Calculated properties

## W2Pb2S5Se3 (space group No. 156), at p = 1.5 GPa
rev-vdW-DF2 results
remark: doubtful: this method may have relaxed the cell to another structure than the given one
D(E) averaged from about 0.4 eV below to about 0.4 eV above EF: 0.540 states/eV per atom